First-principles data

Within r2SCAN, C15 NbCo₂ [Fd3̄m] is found to have a magnetic moment per atom of 1.11 μB/atom. hexagonal ZrCl₃ [P6₃/mcm] was studied in HSEsol (remark: in its own antiferromagnetic order), where its magnetic moment per atom equals 0.00 μB/atom. Within vdW-DF2, hexagonal Mo₅Ge₃ [P6₃/mcm] is found to have a magnetic moment per atom of 0.00 μB/atom. Within B3LYP, B2 FeAl (remark: in its own antiferromagnetic order) is found to have a magnetic moment per atom of 0.00 μB/atom.